Calculations on Al(N₃)₃ (space group Pm-3m) with hybrid DFT (HSE06) yield a computed band gap of 4.72 eV. Calculations on Cu₃B₇O₁₃ (space group F-43c) with r2SCAN+U yield a ρ_calc of 3.64 g/cm3, an energy above the convex hull of competing phases of 30 meV/atom and a DOS at the Fermi level of 0.31 per eV per atom. Calculations on CuMgCoO3 (space group Cm) with r2SCAN+U yield a ΔHf of -1.67 eV/atom. With DFT (r2SCAN), we obtain for VCrCo₂Si₂ (space group Pmn2₁) a K0 of 161 GPa. With DFT (r2SCAN), we obtain for CuFeO(AsO₄) (space group Pnma) a ρ_calc of 4.82 g/cm3, an energy above the convex hull of competing phases of 7 meV/atom and a cohesive energy of the solid of 4.50 eV/atom. With DFT (r2SCAN), we obtain for Y3Ni6N (space group Immm) a ΔHf of -0.43 eV/atom. Calculations on ZrNiAs₂ (space group I-42d) with DFT (r2SCAN) yield a V/N of 17.3 Å³/atom. Calculations on Cu₂VP₂O₉ (space group I4cm) with a learned potential, on a structure that the potential relaxed and DFT didn't yield a MLIP-relaxed volume (no DFT relaxation) of 12.37 Å³/atom, an E_f (MLIP energy and geometry, not DFT-relaxed) of -2.052 eV/atom and a machine-learned force field energy above the hull of competing phases (MLFF-optimised geometry, not optimised by DFT) of 29 meV/atom. With PBEsol+DMFT at 600 K with a fixed double counting, paramagnetic, we obtain for TaVS₆ (space group Pm) (double counting: fixed, bands: pbesol, kelvin: 600) a charge gap of the paramagnetic DMFT solution of 0.0 eV, a largest persistent on-site moment along one axis in the paramagnetic DMFT solution of 1.19 μ_B and a largest unscreened (instantaneous) local moment along one axis within DMFT of 1.96 μ_B. With HSE06+D3, we obtain for PdTe₁₅O₃₁ (space group P1) a computed band gap of 3.39 eV. Calculations on chalcopyrite CuGaS₂ with an optimally tuned hybrid (PBE-based, with a spin-orbit correction) yield a computed difference between the minimum direct gap and the fundamental gap with the optimally tuned hybrid functional of 0.00 eV. Calculations on Fe₅In₃O₁₂ (space group P6₃/mmc) with r2SCAN+U yield a ΔHf of -1.75 eV/atom. With BEEF-vdW against the same mixture relaxed again, we obtain for CuRuO₃ (space group P-1) (compare: mixture) a reaction energy for formation from competing phases with the BEEF-vdW functional of 48 meV/atom. Calculations on Co₃NiAlSi₃ (space group Pm) with DFT (r2SCAN) yield a ΔHf of -0.38 eV/atom. With r2SCAN+U+rVV10, we obtain for Mn₂WO₇ (space group P2₁/c) a ΔHf of -1.94 eV/atom. With a learned potential, at 300 K with vibrations, on a structure that the potential relaxed and DFT didn't, we obtain for Zr₄TaNbN₆ (space group Pm) a V(300 K) from an ML potential including phonons of 11.45 Å³/atom. With DFT-PBEsol, we obtain for Nb₄MoAs₄ (space group I4/m) a magnetization M of 0.00 μB per atom. With DFT (r2SCAN), we obtain for the (101) surface plane of Ni₃CoO₄ (space group R-3m) an E_vac − E_VBM of 4.15 eV. Calculations on CaAlO₂ (space group Imma) with DFT (r2SCAN) yield a ρ_calc of 3.18 g/cm3, an energy above the convex hull of competing phases of 265 meV/atom, a cohesive energy of the solid of 5.60 eV/atom and a DOS at the Fermi level of 0.16 per eV per atom. With DFT (r2SCAN), we obtain for Ir3O5 (space group P21/c) a ρ_calc of 12.46 g/cm3, an energy above the convex hull of competing phases of 90 meV/atom, a cohesive energy of the solid of 5.25 eV/atom and a DOS at the Fermi level of 0.55 per eV per atom. Calculations on CaAg2HfO4 (space group Pbcn) with DFT (r2SCAN) yield a V/N of 15.3 Å³/atom. Calculations on Sr2PtI2 (space group P-3m1) (light: sun, lifetime: 1, gap: HSE06, bands: semilocal) with HSE06, with r2SCAN's spin-orbit correction yield a computed bandgap of the PV cell absorber of 1.80 eV. With DFT (r2SCAN), we obtain for Ti₂FeCoSi (space group Cm) a magnetization M of 0.24 μB per atom. Calculations on CdFe₂HfO₆ (space group Pbcm) with r2SCAN+U yield a ρ_calc of 6.92 g/cm3.